DFT results

At the r²SCAN with independent particles and HSE06's gap, at 589 nm level, tantalum borate (TaBO4) (space group No. 141) (gap: HSE06, wavelength: 589, thickness: 500) shows a sub-direct-gap refractive index n(589 nm) of 2.13 and an optical birefringence at λ = 589 nm (provided ħω is below the direct bandgap) of 0.059.
At the r²SCAN with independent particles and HSE06's gap, at 589 nm level, K2ZnO2 (space group No. 72) (gap: HSE06, wavelength: 589, thickness: 500) shows a sub-direct-gap refractive index n(589 nm) of 1.77 and an optical birefringence at λ = 589 nm (provided ħω is below the direct bandgap) of 0.071.
At the r²SCAN with independent particles and HSE06's gap, at 589 nm level, TlZnF3 (space group No. 221) (gap: HSE06, wavelength: 589, thickness: 500) shows a sub-direct-gap refractive index n(589 nm) of 1.86 and an optical birefringence at λ = 589 nm (provided ħω is below the direct bandgap) of 0.000.
According to r²SCAN with independent particles and HSE06's gap, at 589 nm, yttrium orthoaluminate (YAlO3) (space group No. 167) (gap: HSE06, wavelength: 589, thickness: 500) has a sub-direct-gap refractive index n(589 nm) of 1.95 and an optical birefringence at λ = 589 nm (provided ħω is below the direct bandgap) of 0.046.